First-principles data

PBE+rVV10L predicts that α-cristobalite SiO$_{2}$ (remark: doubtful: it includes the strain energy of another functional's geometry) has an E − E(I4/mmm) of -20.04 meV/atom.
PBE gives Nb$_{2}$O$_{5}$ [Pmmn] (remark: doubtful: it includes the strain energy of another functional's geometry) an E − E(I4/mmm) of -100.8 meV/atom.
SevenNet-l3i5 (machine-learned potential) gives VO2 [I41/amd] an E − E(I4/mmm) of -105.9 meV/atom.
PET-OMat-S (machine-learned potential) predicts that Ta2O5 [Cmmm] has an E − E(I4/mmm) of -122.8 meV/atom.
WC gives NaAgO [F$\bar{4}$3m] an E − E(I4/mmm) of 271.2 meV/atom.